First-principles data

DFT (r2SCAN) predicts that an O atom (bonded to 2 Ga and 1 Zn; 2.54 Å from the defect) at an O vacancy holding one H (charge +1; as H on metal; the missing O was bonded to 1 In, 1 Ga and 1 Zn; nearest metals Ga at 2.0 Å, In at 2.1 Å, Zn at 2.7 Å, In at 3.1 Å and Ga at 3.4 Å) in amorphous InGaZnO4 generated with a cooling rate of 270 K/ps (remark: not checked against measurements; a learned potential made the glass; without the cell's charged background, about 0.2 eV higher per unit of positive charge; with the core hole its sign may differ) has an initial-state contribution to the O 1s binding energy shift from the average over O atoms in the defect-free film of 0.24 eV and a change in the atom's initial-state O 1s binding energy on introducing the defect of 0.14 eV.